Computed values

## PF5 (space group I4/m), (110) surface, ending in F over F and PF, from the bulk band edges
HSE06 results
IP: 11.81 eV

## Sr2WO5 (space group Pnma), (101) surface, ending in 2 O over Sr, from the bulk band edges
HSE06 results
IP: 6.23 eV